Computed values

one lithium atom on free-standing monolayer 1H-MoTe2 with one molybdenum vacancy was studied in r2SCAN+rVV10 (remark: not checked against measurements; assumes that the spin changes freely; leaving the opening costs more), where its ΔE‡ for passage through the sheet from the most stable site equals 1.21 eV. one Zn atom on free-standing pristine monolayer 1T-SnS2 was studied in RPBE on r2SCAN+rVV10 geometries (remark: the same calculation in r2SCAN+rVV10 missed its lab check), where its binding energy at the most stable site, relative to the free atom (positive = bound) equals 0.36 eV. Within LDA, Al,Sc-codoped polar orthorhombic (Pca2_1) HfO2 with Al on 6.25% and Sc on 6.25% of the cation sites and compensating vacancies on 3.12% of the O sites (stress-free, single Hf28Al2Sc2O62 special quasirandom structure, lowest-barrier path found without constraints for polarization reversal in 32 formula units) (remark: not checked against measurements) is found to have a switching barrier E_b of 9.9 meV per formula unit. aqueous [Ru(H2NSO3)(H2O)5]²⁺ (octahedral, doublet, ligand bound by 1 amide N; ligand, in any protonation state: sulfamate) was studied in B3LYP-D4/C-PCM with 12 explicit outer waters, where its mean bond length from Ru to the ligand's amide N equals 2.132 Å, its average Ru–OH₂ bond length equals 2.048 Å, its number of solute–H···OH₂ hydrogen bonds to the outer waters equals 10 and its count of accepted hydrogen bonds from outer-sphere water equals 3. the EI fragmentation Ni(OH)2 + e⁻ → [OH]⁺ + Ni(OH) + 2e⁻ (gas phase) was studied in CCSD(T)//ωB97X-D3(BJ) (remark: not checked against measurements; spin-contaminated), where its reaction threshold energy from thermochemistry at 0 K equals 17.14 eV. Within transition-state theory with Eckart tunneling on ωB97M-V//ωB97X-D3(BJ), the gas-phase ligand exchange Ir(acac)(cod) + SiH2Cl2 → Ir(cod)Cl + SiH2ClOC(CH3)(CHC(CH3)(O)) (acac: acetylacetonate, cod: 1,5-cyclooctadiene) (remark: not checked against measurements) is found to have a log10 of the high-pressure-limit rate constant (cm³ molecule⁻¹ s⁻¹) at 100 °C of -24.3, a log10 of the high-pressure-limit rate constant (cm³ molecule⁻¹ s⁻¹) at 200 °C of -22.5, a log10 of the high-pressure-limit rate constant (cm³ molecule⁻¹ s⁻¹) at 300 °C of -21.3 and a log10 of the high-pressure-limit rate constant (cm³ molecule⁻¹ s⁻¹) at 400 °C of -20.5. Within GGA-PBEsol, Br_i in ferroelectric orthorhombic hafnium(IV) oxide (ground-state configuration along the migration path) (remark: a rival form or path lies close; not checked against measurements) is found to have a minimum principal component of the elastic dipole tensor, charge state +1, Fermi level at the valence band maximum (positive for expansion) of 14.6 eV, a middle of the three eigenvalues of the elastic dipole P, charge state q = +1, Fermi level pinned at the VBM, P > 0 for expansion of 27.6 eV and a highest principal component of the elastic dipole tensor, P_max (charge state +1, Fermi level at the valence band maximum, positive for expansion of the host) of 31.8 eV. Within optB88-vdW//rev-vdW-DF2, the reaction cyclo[CH2CH2CH2CH2CH2CH2]* → cyclo[CH2CH2CH2CH2CH2CH]* + H* on Mo/N-terminated β-Mo2N(001) (remark: not checked against measurements) is found to have a reaction energy for separately adsorbed reactants and products of -0.04 eV. The bound C–vacancy pair, with the vacancy on the Ni site, in trinickel silicide in Pm-3m, No. 221 (C coordinated by 5 Ni) was studied in r²SCAN (remark: not checked against measurements), where its interstitial C–vacancy binding energy without zero-point correction (positive = attractive) equals 0.53 eV and its vacancy trapping energy of interstitial carbon with zero-point correction (positive when trapping is favorable) equals 0.54 eV. Within r²SCAN, an In atom (bonded to 5 O; to 6 O without the defect; 2.19 Å from the defect) at an O vacancy (charge +2; the missing O was bonded to 3 In and 1 Zn; nearest metals Zn at 1.7 Å, In at 2.2 Å, In at 2.3 Å, Ga at 3.1 Å and Ga at 3.3 Å) in non-crystalline InGaZnO4 (remark: such values missed their lab check, which had only other elements; a learned potential made the glass; includes a lasting rearrangement of the glass; the sign means little, as η is near 1) is found to have a nuclear quadrupole interaction constant C_Q(¹¹⁵In) of 228 MHz and a quadrupole asymmetry parameter η of 0.99. The reaction Si-Si + H2 → Si-H + H-Si of one molecule with one Si-Si bond in amorphous Si:H at 10 at.% H concentration (cell composition H12Si108) (min. found across such bonds) was studied in rev-vdW-DF2 on r2SCAN+rVV10 geometries (remark: the same calculation in r2SCAN+rVV10 missed its lab check on reaction energies; a learned potential made the glass; some cells of the glass have a lower form), where its energy change on reaction, starting from the free gas and the gas-free glass (negative when favoured) equals -1.13 eV. HCl on Cl/Ir(111) at an Cl precoverage of 7.8 atoms/nm² (in-plane cell area 1.03 nm²) was studied in RPBE//rev-vdW-DF2 (remark: the same calculation in rev-vdW-DF2 missed its lab check on clean surfaces; the search may have missed a lower arrangement of the layer; it binds differently on the clean surface), where its E_ads − E_ads(clean surface), positive if weaker equals -0.15 eV. boron at the (21-31) twin interface in hexagonal close-packed ruthenium (interstitial solute, 1.07×10¹⁴ atoms/cm²) was studied in PBEsol + Landauer transport (remark: the same calculation in r2SCAN missed its lab check on pure metals' clean boundaries; may not be converged), where its Δγ_GB (specific resistance change from the clean GB) equals -0.014 fΩ m², its areal resistance equals 0.753 fΩ m², its electron reflection coefficient R (mean) equals 53.2 % and its conductance per area from the Landauer formula equals 0.7068 ×10¹⁵ S/m². Within scalar-relativistic MP2, an isolated pair of neutral Rh and Cd atoms (lowest electronic state found, relative to the separate atoms) (remark: not checked against measurements) is found to have an interaction energy at a separation of 0.9 Å of 362.2 eV, an interaction energy at a separation of 1 Å of 232.2 eV, an interaction energy at a separation of 1.1 Å of 151.5 eV, an interaction energy at a separation of 1.2 Å of 99.07 eV, an interaction energy at a separation of 1.3 Å of 64.26 eV and an interaction energy at a separation of 1.4 Å of 41.99 eV. An O atom (in C5H9O2; bonded to H and C; donating an H bond to O) of reacted acetylacetone (enol) (turned into C5H9O2 (with H from the slab, on Si)) on hydrogen-passivated Si(110) surface with one H per outermost Si atom (at a coverage of 0.80/nm²) was studied in r2SCAN ΔSCF on r2SCAN+rVV10 geometries (remark: not checked against measurements; other products may be lower), where its core-level O 1s binding-energy shift (relative to O bonded to H and C in gaseous Hacac) equals -0.92 eV, its initial-state part of the O 1s shift (relative to O bonded to H and C in gaseous Hacac) equals 0.24 eV and its final-state (screening) part of the O 1s shift (relative to O bonded to H and C in gaseous Hacac) equals -1.16 eV. the transition state of the gas-phase silylation Pt(CH3)2(CO)2 + SiH4 → Pt(SiH3)(CH3)(CO)2 + CH4 (singlet path, step 2 of 2) was studied in ωB97X-D3(BJ), where its H–C distance (bond formed in the reaction) equals 1.57 Å and its H-C Mayer bond order (bond formed by the reaction) equals 0.41. Zr2Ni3Si4 in Cmce (r2SCAN structure, axes a < c < b) was studied in r2SCAN + Boltzmann transport with a constant mean free path (remark: not checked against measurements), where its [ρ(B) − ρ(0)]/ρ(0) (orbital, B ⊥ J, mean of three axes, Bλ = 100 T nm) equals 2.0 %, its [ρ(B) − ρ(0)]/ρ(0) (orbital, B ⊥ J, mean of three axes, Bλ = 1000 T nm) equals 51 %, its longitudinal Lorentz-force magnetoresistance Δρ/ρ_0 (three-axis mean, B × mean free path = 100 T nm) equals 0.78 % and its longitudinal Lorentz-force magnetoresistance Δρ/ρ_0 (three-axis mean, B × mean free path = 1000 T nm) equals 18 %. TiO2 in the anatase structure with 1 interstitial Be accompanying 1 Be-for-Ti substitution per 16 formula units (stress-free P1 structure, lowest-energy arrangement identified) was studied in r2SCAN+rVV10 (remark: not checked against measurements), where its average distance from Ti to its bonded neighbors equals 1.935 Å, its shortest nearest-neighbour bond length at Ti sites equals 1.720 Å, its effective coordination number of Ti equals 5.7, its maximum Ti displacement from the ideal position equals 0.45 Å, its average distance from Be to its bonded neighbors equals 1.651 Å and its shortest nearest-neighbour bond length at Be sites equals 1.625 Å. Within HSE, a nearest-neighbor As_Si–H_i pair in quartz (silicon(IV) oxide) in P3_221, No. 154 (charge -1, spin 1/2, about C1 symmetry, nucleus: O with 1 H at 0.97 Å and 1 Si at 1.60 Å, 3.01 Å from the atom with the most spin) (remark: this charge is never the stable one) is found to have a l = 1 component of the spin population in the atom's PAW sphere of 0.008 electrons. ditantalum silicide in I4/mcm, No. 140 (relaxed using the r2SCAN functional) was studied in r2SCAN + Boltzmann transport with a constant mean free path (remark: this method missed its lab check; the bands' parts of the mean Hall coefficient nearly cancel, so unequal scattering could change even its sign), where its apparent carrier density 1/(e·abs(⟨R_H⟩)) at 295 K equals 2.32 ×10²² cm⁻³ and its Hall mobility μ_H at 295 K per nanometer of mean free path equals 1.62 cm² V⁻¹ s⁻¹. The reaction C (second layer) + Si (top layer) → C (top layer) + Si (second layer) (direct exchange between the top two layers; the two bonded atoms swap places directly, with no adatom or vacancy to help) on H-covered Si(001)-2×1, strained by +1.5% in its plane (2.44 nm² cell) was studied in rev-vdW-DF2//r2SCAN+rVV10 (remark: not checked against measurements), where its energy of reaction equals -0.49 eV. Within r2SCAN+rVV10//rev-vdW-DF2, the reaction HCO* → CO* + H* on Mo/Si-terminated tetragonal MoSi2(110) (remark: the same calculation in rev-vdW-DF2 missed its lab check) is found to have an activation energy (E_a) relative to the adsorbed reactant state of 1.20 eV. Within r2SCAN+rVV10 with PBEsol's Born charges and ε∞, SrSnO3 with the perovskite structure ((111) film at 0% biaxial strain, space group Pnma, pseudocubic axes a ≤ b ≤ c, single domain at 0 K and fixed strain) (remark: not checked against measurements) is found to have a smallest principal static dielectric constant ε_s,min of 14.7, a second-largest principal static dielectric constant of 16.3 and a largest principal component of the total (electronic + ionic) static dielectric tensor of 17.1. Within r²SCAN, polar orthorhombic (Pca21) ZrO2 with Y on 6.25% of the cation sites and Ta on 6.25% of the cation sites ((001) film, -2% biaxial strain, Zr28Y2Ta2O64 SQS cell, single domain, axis 1 = long axis, axis 3 ∥ P (fluorite reference)) (remark: not checked against measurements) is found to have a d33,eff of a clamped film along the film normal of -2.01 pm/V.